PW91 gives a (0001) film of Co (about 12 Å thick, with Pd for the outermost Co) an electronic density of states near the Fermi level (within about 0.2 eV) of 0.905 states/eV per atom, a spin polarization near the Fermi level of -57.54 % and a maximum local spin moment of 1.710 μB.